Simulation summary

the Ta-V-Ga compound TaVGa (#74) (+0.5% biaxial strain in the (100) plane) was studied in r²SCAN (remark: without LO-TO splitting), where its top zone-centre optical mode equals 400 1/cm.
Within HSE06, the Ti-Ga-Sn compound Ti2GaSn (#119) (remark: without LO-TO splitting) is found to have a top zone-centre optical mode of 305 1/cm.
CrMo3Ru2 (R-3m) (+2.4% biaxial strain in the (11-20) plane) was studied in PBEsol (remark: without LO-TO splitting), where its top zone-centre optical mode equals 379 1/cm.
the Sc-Co-Al compound Sc2Co2Al (#71) was studied in HSE06 (remark: without LO-TO splitting), where its top zone-centre optical mode equals 371 1/cm.
Within r²SCAN, MoSi2-type Ti2Zn (#139) (remark: without LO-TO splitting) is found to have a top zone-centre optical mode of 287 1/cm.
GeSi10C (#156) (-0.75% biaxial strain in the (11-20) plane) was studied in r²SCAN (remark: without LO-TO splitting), where its top zone-centre optical mode equals 746 1/cm.
the vanadium iridium germanide V6IrGe (#200) was studied in PBEsol (remark: without LO-TO splitting), where its top zone-centre optical mode equals 289 1/cm.
Within PBEsol, the magnesium telluride MgTe (#225) (at 2 GPa) (remark: without LO-TO splitting) is found to have a top zone-centre optical mode of 176 1/cm. Measurements on MgTe (phase not stated) at ambient pressure find a zone-centre TO phonon of 235 cm⁻¹ (300 K, Raman spectroscopy).
Within LDA, Au2Br3Cl (Pm) (remark: doubtful: it relaxed to a cell whose proportions differ from the given one's by over 8%; without LO-TO splitting) is found to have a top zone-centre optical mode of 232 1/cm.
Within PBEsol, Ca2NCl (#194) (remark: without LO-TO splitting) is found to have a top zone-centre optical mode of 512 1/cm.
Ba2ZnF6 (P-3m1) was studied in PBEsol (remark: without LO-TO splitting), where its top zone-centre optical mode equals 446 1/cm.
ZrNbCN (#11) was studied in PBEsol (remark: without LO-TO splitting), where its top zone-centre optical mode equals 648 1/cm.
Within optB86b-vdW, L12 Au3Cu (remark: without LO-TO splitting) is found to have a top zone-centre optical mode of 161 1/cm.
the W-Cu-Ag compound WCu2Ag (#123) was studied in HSE06 (remark: without LO-TO splitting), where its top zone-centre optical mode equals 211 1/cm.
Within PBEsol, TiSi2C3 (#156) (remark: without LO-TO splitting) is found to have a top zone-centre optical mode of 819 1/cm.
Within PET-OMat-S (machine-learned potential), ordered Sc0.8Al0.2N (#87) (remark: without LO-TO splitting) is found to have a top zone-centre optical mode of 584 1/cm.
Within HSE06, the palladium ruthenium silicide Pd3RuSi8 (#221) (remark: without LO-TO splitting) is found to have a top zone-centre optical mode of 389 1/cm.
BaSF (#12) was studied in PBEsol (remark: without LO-TO splitting), where its top zone-centre optical mode equals 497 1/cm.
the zirconium scandium arsenide ZrSc7As4 (#121) was studied in r²SCAN (remark: without LO-TO splitting), where its top zone-centre optical mode equals 312 1/cm.
Within rVV10, GeAs2Te4 (#166) (-1.2% uniaxial strain along [1-100]) (remark: without LO-TO splitting) is found to have a top zone-centre optical mode of 181 1/cm.
Within PBEsol, SnSi7 (Amm2) (+2.25% uniaxial strain along [001]) (remark: without LO-TO splitting) is found to have a top zone-centre optical mode of 481 1/cm.
Within r²SCAN, stannite Cu2HgSnSe4 (I-42m) (remark: without LO-TO splitting) is found to have a top zone-centre optical mode of 229 1/cm.
ordered AlP0.5As0.5 (#156) (-1.5% uniaxial strain along [0001]) was studied in PBEsol (remark: without LO-TO splitting), where its top zone-centre optical mode equals 423 1/cm.
Within PBEsol, In2Si2S3O3 (#1) (+2% uniaxial strain along [001], other dimensions held) (remark: without LO-TO splitting) is found to have a top zone-centre optical mode of 843 1/cm.
Within r²SCAN, the Al-Mo-W-Co compound Al6MoWCo4 (#139) (remark: without LO-TO splitting) is found to have a top zone-centre optical mode of 407 1/cm.
Within PBEsol, Ag2ZnSiSe2S2 (#5) (remark: without LO-TO splitting) is found to have a top zone-centre optical mode of 472 1/cm.
Within r²SCAN, Ag2AlGaSSe3 (#1) (remark: without LO-TO splitting) is found to have a top zone-centre optical mode of 411 1/cm.
the In-Cu-Sn compound InCu2Sn4 (#166) was studied in r²SCAN (remark: without LO-TO splitting), where its top zone-centre optical mode equals 151 1/cm.
the lanthanum gallium selenide LaGaSe2 (#4) was studied in HISS+SOC (remark: without LO-TO splitting), where its top zone-centre optical mode equals 237 1/cm.
AlB2PAs2 (#44) (at 15 GPa) was studied in PBEsol (remark: without LO-TO splitting), where its top zone-centre optical mode equals 810 1/cm.
the strontium magnesium silver silicide SrMgAg2Si2 (#164) was studied in r²SCAN (remark: without LO-TO splitting), where its top zone-centre optical mode equals 262 1/cm.
Within SevenNet-l3i5 (machine-learned potential), In4GaAs4Sb (#160) (on the lattice of In4GaP4Sb) (remark: without LO-TO splitting) is found to have a top zone-centre optical mode of 240 1/cm.